{"compound": "interstitial C near the interface between nitrided SiO2 and the polar faces of 4H-SiC", "system": "5.5 Å into the amorphous SiO2 from interface 1, the Si face, (0001), of 4H-SiC against nitrided SiO2, bonded to 1 O + 1 Si at charge +2, bonded to 1 O + 2 Si at charge -1", "method": "HISS", "remark": "one site in one model; includes a wider rearrangement of the stack; the defect moves or rebonds away from this site; the same calculation in HSE06 missed its lab check", "U_eff (q = 0) [eV]": 2.95}